IrPt2NiSi4 (Pm), -0.75% (100) biaxial strain by MACE-MPA-0 (machine-learned potential) → E_strain 1.574 meV/atom, average in-plane stress (σ_xx + σ_yy)/2 (tensile > 0) -2.362 GPa